Computed values

Compound; System; Theory; Remark; Result
SiH4/TaSi2(10-12) (Si termination, CH3 precoverage 7.9 nm⁻²); 1.53 nm² cell; rev-vdW-DF2; "this method missed its lab check on clean surfaces; the surface itself rearranges; the layer rearranges into a higher form than its reference, and a lower one may exist; it may split as it lands; the layer has a lower arrangement that the search missed"; adsorption energy E_ads (negative = bound) -0.81 eV
boron-doped diamond (Fd-3m, 0.781% of C sites substituted, 1.4×10²¹ cm⁻³); periodic array of neutral dopants, at the undoped r2SCAN lattice, no spin-orbit coupling; DFT-r2SCAN; the same calculation in HSE06 missed its lab check; "calculated carrier-induced bandgap shift at matched hole density (undoped host, uniform neutralising background) 0.013 eV; hole optical effective mass (undoped host, same hole concentration, jellium background) 0.496 m_0; bare plasma energy of the undoped host with the same number of holes in jellium 1.96 eV"